| Crystal | Space group | Theory | Remark | Top optical phonon [cm⁻¹] |
|---|---|---|---|---|
| In4PAs2Sb | I-42m | PBEsol | without LO-TO splitting | 305 |
| Au3Ag4In2 | C2/m | PBEsol | without LO-TO splitting | 146 |
| Cl3RbSr | Pnma | PBEsol | without LO-TO splitting | 232 |
| AlCu2Sc3 | P4/mmm | PET-OMat-S (machine-learned potential) | without LO-TO splitting | 277 |
| CaCu4Ni2 | I4/mmm | MACE-MPA-0 (machine-learned potential) | without LO-TO splitting | 243 |
| Cl6KLiPd | P312 | PET-OMat-S (machine-learned potential) | without LO-TO splitting | 331 |
| Ta2WC3 | I4/mmm | MACE-MPA-0 (machine-learned potential) | without LO-TO splitting | 594 |
| AsCuMg | P3m1 | PBEsol | without LO-TO splitting | 307 |
| Au3CuNi2Sn6 | P-31m | PBEsol | without LO-TO splitting | 235 |
| In3La3Rh2 | P-62m | PET-OMat-S (machine-learned potential) | without LO-TO splitting | 131 |
| CoFePt | P-6m2 | EAM (force field) | without LO-TO splitting | 314 |
| CaAuAl | P-62m | PBEsol | without LO-TO splitting | 284 |
| KO6Pb2Ru | P21/c | r2SCAN | doubtful; without LO-TO splitting | 637 |
| CaCo4LaP4 | P4/mmm | PBEsol | without LO-TO splitting | 379 |
| F6PdSb | Fm-3m | WC | without LO-TO splitting | 396 |
| CaLa4Zn5 | P4/mmm | MACE-MPA-0 (machine-learned potential) | without LO-TO splitting | 152 |
| BaIr4La8 | C2/m | MACE-MPA-0 (machine-learned potential) | without LO-TO splitting | 138 |
| SrGa5 | P6/mmm | PET-OMAD-S (machine-learned potential) | without LO-TO splitting | 169 |
| Cd3ZnSe3Te | Cm | PET-OMat-S (machine-learned potential) | without LO-TO splitting | 182 |
| F6SnSr | Fm-3m | PBEsol | without LO-TO splitting | 597 |
| CoGe2RuY | I-4m2 | MACE-MPA-0 (machine-learned potential) | without LO-TO splitting | 274 |
| PdZn5 | P-62m | PBEsol | without LO-TO splitting | 228 |
| Cd5SSe2Te2 | Cm | PBEsol | without LO-TO splitting | 262 |
| Sc3RhAl3Si2 | P-62m | PBEsol | without LO-TO splitting | 387 |
| BCo6Ti2 | Fm-3m | PET-OMat-S (machine-learned potential) | without LO-TO splitting | 697 |
| LaAuZn2Si | Imm2 | SevenNet-0 (machine-learned potential) | without LO-TO splitting | 267 |
| Sc4N2Se3 | C2/m | PBEsol | without LO-TO splitting | 707 |
| MoNb2Ti | F-43m | LDA | without LO-TO splitting | 246 |
| KTlCl2 | Fm-3m | PBEsol | without LO-TO splitting | 136 |
| PtPd4Bi | C2/m | PBEsol | without LO-TO splitting | 192 |
| Au2NiSb6 | P-31m | PET-OMat-S (machine-learned potential) | without LO-TO splitting | 192 |
| KAlS2 | C2/c | SevenNet-l3i5 (machine-learned potential) | without LO-TO splitting | 495 |